Computed values

[PBEsol] Ta-Ag compound Ta₃Ag₂ (space group I4/mmm), with the lattice vectors of Ta₃Cu₂: density of states within about 0.2 eV of the Fermi level = 0.525 states/eV per atom
[HSE06] NbPtSTe₃ (space group P3m1): density of states within about 0.2 eV of the Fermi level = 0.560 states/eV per atom
[revTPSS] KReBr₆ (potassium rhenium bromide) (space group R3̄), biaxial ε_∥ = -3%, (0001) plane: density of states within about 0.2 eV of the Fermi level = 0.595 states/eV per atom, spin polarisation near the Fermi level = 100 %, largest spin moment on one atom = 1.597 μB
[BLYP] Ca₂Co₃As₄ (calcium cobalt arsenide) (space group P4mm): density of states within about 0.2 eV of the Fermi level = 0.488 states/eV per atom, spin polarisation near the Fermi level = 14.07 %, largest spin moment on one atom = 0.514 μB